First-principles data

Compound; Space group; Theory; Remark; Energy of mixing from HfTe and SnTe in the P4/nmm structure [meV/atom]
tetragonal HfSn3Te4; I4mm; DFT-r2SCAN; doubtful: it includes the strain energy of another functional's geometry; 228.7